## K4CdAs2 [R-3m, rhombohedral]
r2SCAN+rVV10 results
K_0: 17 GPa

## SiS2 [Fdd2]
DD-r2SCANH results
theoretical band gap E_g: 4.99 eV

## TiO2(B) [C2/m, monoclinic]
r2SCAN+rVV10 results
formation energy per atom: -3.37 eV per atom
measured: TiO2 (rutile, P42/mnm): formation enthalpy = -218 kcal/mol, or -3.15 eV/atom

## La3CoGa2 [P4/mmm, tetragonal]
r²SCAN results
maximum local moment m_max: 1.63 μ_B
μ_0M: 0.00 T
absolute spin polarisation at the Fermi level: 0.00 %
energy by which FM order is favored over the best competing order: -27 meV per magnetic atom

## V2Mo2O11 [Pmmn, orthorhombic]
r²SCAN results
density: 3.86 g cm⁻³
energy above the convex hull of competing phases: 36 meV/atom
cohesive energy: 5.68 eV per atom

## NaBa31Ti7PN32 [P1]
r2SCANh results
theoretical band gap E_g: 1.84 eV

## OsTeSe(100) surface [P213, cubic]
r²SCAN results
surface energy per unit area: 1.12 J/m2

## RhPt2SnBi2 [P-3m1, trigonal]
r2SCAN+rVV10 results
atomic volume: 21.2 Å^3/atom